* AlGa2In2As4P [#8]: PBEsol mean distance from P to its 4 nearest neighbours 2.439 Å, mean distance from As to its 4 nearest neighbours 2.527 Å
* Sn2Cd2As3P [#5]: r2SCAN mean distance from P to its 4 nearest neighbours 2.558 Å, mean distance from As to its 4 nearest neighbours 2.640 Å
* AlGa4AsPSb3 [#1]: PBE mean distance from P to its 4 nearest neighbours 2.440 Å
* Al2Ga3P5 [#8]: LDA mean distance from P to its 4 nearest neighbours 2.345 Å
* Pb2Na2K2PN3 [#42]: PBE mean distance from P to its 4 nearest neighbours 2.746 Å
* Al2Ga2As3P [#42]: r2SCAN mean distance from P to its 4 nearest neighbours 2.382 Å
* Al3Ga2InAs3P3 [#1]: PBEsol mean distance from P to its 4 nearest neighbours 2.412 Å
* Au4Pb2As2PSb [Cm]: PBEsol mean distance from P to its 4 nearest neighbours 2.323 Å, mean distance from As to its 4 nearest neighbours 2.438 Å